First-principles data

We ran r²SCAN on monoclinic NiAsP [P21/c] and found that its occupation n_3d per Ni atom is 8.7, its mean energy of the filled nickel 3d states measured from the Fermi level is -3.19 eV, its occupation n_4s per As atom is 1.7, its mean energy of the filled arsenic 4s states measured from the Fermi level is -11.35 eV, its occupation n_4p per As atom is 3.4 and its mean energy of the filled arsenic 4p states measured from the Fermi level is -4.00 eV.

We ran r²SCAN on rhombohedral BaSr2Ag2Sn2 intermetallic [R-3m] and found that its Fermi-level density of states is 0.11 per eV per atom.

When Ni2PtZn [I4/mmm] is calculated with r²SCAN, the atomic volume is 12 A^3/atom.

When monoclinic RbBeInF6 (rubidium beryllium indium fluoride) [P21/m] is calculated with r²SCAN, the atomic volume is 13 A^3/atom.